| Compound | Space group | Functional | Remark | Result |
|---|---|---|---|---|
| C4H14Cl2N2Pd | #14 | r2SCAN+rVV10 | - | E_f -0.31 eV per atom |
| YSc5Au6 | #71 | DFT (r2SCAN) | - | R(450 nm) 28 %; R(550 nm) 33 %; R(633 nm) 50 %; R(650 nm) 52 % |
| C10H21Cl2N3OPt | #2 | r2SCAN+rVV10 | - | E_coh with spin-orbit coupling 4.26 eV per atom |
| HfCuSiAs | #129 | DFT (r2SCAN) | - | magnitude of the Cu quadrupole coupling constant 9.03 MHz; highest-frequency Cu NQR line 4.52 MHz; electric field gradient (EFG) V_zz at silicon nuclei -5.27 ×10²¹ V/m²; EFG asymmetry parameter η at the Si site 0.00; electric field gradient (EFG) V_zz at arsenic nuclei 11.2 ×10²¹ V/m²; EFG asymmetry parameter η at the As site 0.00 |
| Na2Sn2S3 | #8 | r2SCAN+rVV10 | - | electron effective mass parallel to the layers 0.87 m_0; density of states effective mass for electrons 1.9 m_0; conduction-band effective DOS at 300 K 6.5e+19 cm^-3; ΔE to next CB 0.41 eV; hole effective mass 0.93 m_0; hole effective mass parallel to the layers 0.68 m_0 |
| PdCuZn | #107 | DFT (r2SCAN) | - | electric field gradient (EFG) V_zz at palladium nuclei 1.32 ×10²¹ V/m²; EFG asymmetry parameter η at the Pd site 0.00; magnitude of the Pd quadrupole coupling constant 21.1 MHz; highest-frequency Pd NQR line 6.34 MHz; electric field gradient (EFG) V_zz at copper nuclei -0.88 ×10²¹ V/m²; EFG asymmetry parameter η at the Cu site 0.00 |
| GdPaO4 | #166 | DFT (r2SCAN) | - | number of electrons in occupied 5f states per Pa atom 1.5; occupied Pa 5f band centre relative to the VBM -1.54 eV; number of electrons in occupied 2p states per O atom 4.7; occupied O 2p band centre relative to the VBM -1.87 eV |
| Bi2CuAlS5 | #36 | r2SCAN shifted to the HSE06 gap+SOC | - | static index of refraction (electronic only) 3.14; electronic part of the relative permittivity (ε_el) 9.86; RI at 589 nm 3.77; birefringence in the long-wavelength limit 0.212; birefringence Δn at 589 nm 0.242; photon energy at which the direct absorption coefficient reaches 1 μm⁻¹ 1.38 eV |
| Cu2CoCrO4 | P-3m1 | hybrid DFT (HSE06) | - | maximum absolute site-projected moment within Cr spheres 2.43 Bohr magnetons |
| RbK2Bi | Fm-3m | hybrid DFT (HSE06) | - | computed minimum direct energy gap 0.83 eV; computed E_g (with SOC) 0.35 eV; computed lowest direct bandgap including spin-orbit interaction 0.35 eV |
| Sc3Zn2Ga | #164 | DFT (r2SCAN) | - | imaginary part of the interband dielectric function at 3 eV 13; imaginary part of the interband dielectric function at 5 eV 7.5 |
| Ba2Ni2Au | #71 | DFT (r2SCAN) | - | σ_abs/V for a small spherical nanoparticle in water at λ = 400–700 nm 19 μm²/μm³; σ_abs/V for a small spherical nanoparticle in water at λ = 700–1350 nm 6.3 μm²/μm³ |
| La2Al2GeS8 | Cmc21 | DFT (r2SCAN) | - | modulus of rigidity 26.1 GPa; tensile modulus 67.3 GPa; Poisson ratio (ν) 0.29; mass per unit volume 3.70 g/cm^3; hydrostatic bulk modulus 50.5 GPa; A^U 0.45 |
| CaMoN2 | #194 | DFT (r2SCAN) | - | computed band gap 0.15 eV |
| KUTiO5 | #15 | r2SCAN+U | - | number of electrons in occupied 3p states per K atom 6.0; occupied K 3p band centre relative to the VBM -12.07 eV; number of electrons in occupied 6d states per U atom 1.5; occupied U 6d band centre relative to the VBM -3.87 eV; number of electrons in occupied 5f states per U atom 2.5; occupied U 5f band centre relative to the VBM -1.58 eV |
| RbTiCl4 | #15 | r2SCAN+U+rVV10 shifted to the HSE06 gap | - | index of refraction at 589 nm for light polarized 50° from the c-axis 1.71; n_b(589 nm) 1.77; refractive index at 589 nm in a direction 19° from the a axis 1.79 |
| LiSr2NH2 | #62 | DFT (r2SCAN) | - | K/G 1.62; speed of sound (longitudinal) 4.44 km/s; transverse wave speed c_T 2.58 km/s; average speed of sound 2.86 km/s; θ_Debye 333 K; minimum lattice thermal conductivity 0.82 W/m-K |
| Pd3In2Sb | #63 | DFT (r2SCAN) | - | V/N 20.2 A^3/atom |
| Y2RhAuC | #123 | DFT (r2SCAN) | metallic, and in good metals electrons carry most of the heat | K/G 2.10; speed of sound (longitudinal) 4.88 km/s; transverse wave speed c_T 2.63 km/s; average speed of sound 2.94 km/s; θ_Debye 327 K; minimum lattice thermal conductivity 0.79 W/m-K |
| VMo2 | #63 | DFT (r2SCAN) | - | σ_abs/V for a small spherical nanoparticle in water at λ = 400–700 nm 9.9 μm²/μm³; σ_abs/V for a small spherical nanoparticle in water at λ = 700–1350 nm 3.6 μm²/μm³ |
| Ag3F4 | #122 | DFT (r2SCAN) | - | magnetization 0.12 T |
| Ca(HSeO4)2·H2O | #14 | r2SCAN+rVV10 | - | modulus of rigidity 23.6 GPa; tensile modulus 58.8 GPa; Poisson ratio (ν) 0.24; mass per unit volume 3.33 g/cm^3; hydrostatic bulk modulus 37.1 GPa; A^U 0.39 |
| La2PtCu3Ga4 | #115 | DFT (r2SCAN) | - | σ_abs/V for a small spherical nanoparticle in water at λ = 400–700 nm 25 μm²/μm³; σ_abs/V for a small spherical nanoparticle in water at λ = 700–1350 nm 5.2 μm²/μm³ |
| LaMgAu2Al2 | #164 | DFT (r2SCAN) | - | nearest-neighbour bond length d(Au–Al) 2.58 Å; nearest-neighbour bond length d(Mg–Al) 2.93 Å; nearest-neighbour bond length d(La–Au) 3.38 Å |
| Sr3Au4 | #71 | DFT (r2SCAN) | - | density of electronic states at ε_F 0.43 per eV per atom |
| Sc6AgGa5 | #65 | DFT (r2SCAN) | - | stiffness coefficient c11 162 GPa; stiffness coefficient c12 21.7 GPa; stiffness coefficient c13 74.8 GPa; stiffness coefficient c22 158 GPa; stiffness coefficient c23 73.5 GPa; stiffness coefficient c33 110 GPa |
| C13H22O4 | P-1 | r2SCAN+rVV10 shifted to the HSE06 gap | - | photon energy at which the direct absorption coefficient reaches 1 μm⁻¹ 7.03 eV; computed absorption threshold measured from the band-gap energy 0.18 eV; photon energy at which the direct absorption coefficient reaches 10 μm⁻¹ 8.62 eV; absorption coefficient at 589 nm from direct transitions 0.00 per μm; ideal solar cell efficiency for a 0.5 μm thick absorber with direct absorption only 0.0 % |
| Hf3Nb3Al2 | #47 | DFT (r2SCAN) | - | modulus of rigidity 57.2 GPa; tensile modulus 151 GPa; Poisson ratio (ν) 0.32; mass per unit volume 9.59 g/cm^3; hydrostatic bulk modulus 136 GPa; A^U 1.2 |
| Li3Cr2ZrS6 | #12 | DFT (r2SCAN) | - | avg. Bader charge (Li) 0.90 e; avg. Bader charge (Cr) 1.35 e; avg. Bader charge (Zr) 2.19 e; avg. Bader charge (S) -1.27 e |
| ordered Hf0.5Ti1.5CSb | #156 | DFT (r2SCAN) | - | electric field gradient (EFG) V_zz at hafnium nuclei 9.98 ×10²¹ V/m²; EFG asymmetry parameter η at the Hf site 0.00; magnitude of the Hf quadrupole coupling constant 813 MHz; highest-frequency Hf NQR line 174 MHz |
| CaYMgAg | #99 | DFT (r2SCAN) | - | imaginary part of the interband dielectric function at 3 eV 6.6; imaginary part of the interband dielectric function at 5 eV 3.7 |
| ordered Zr0.75Ti0.25 | #194 | DFT (r2SCAN) | - | magnitude of the Ti quadrupole coupling constant 10.2 MHz; highest-frequency Ti NQR line 2.20 MHz |